When Re4S5Se3 (space group Pm) is calculated with PBE+D3(BJ), the mean atomic volume is 18.1 Å³/atom.
We ran GGA-PBEsol on orthorhombic WRe3B8 (tungsten rhenium boride) (space group #44) (+2.4% biaxial strain in the (001) plane) and found that its mean atomic volume is 9.4 Å³/atom.
We ran GFN1-xTB (tight binding) on orthorhombic Al2PAs (space group #46) and found that its mean atomic volume is 21.4 Å³/atom.
We ran GGA-PBEsol on tetragonal InBiO2 (indium bismuth oxide) (space group #99) and found that its mean atomic volume is 17.9 Å³/atom.